First-principles data

Within HSE06@PBE, TaNbO$_5$ in #31 is found to have a calculated energy gap of 3.99 eV.
Mo$_3$WS$_5$Se$_3$ in #156 was studied in GFN1-xTB (tight binding) (remark: doubtful: it relaxed to a cell whose proportions differ from the given one's by over 8%), where its calculated lowest direct bandgap equals 0.894 eV.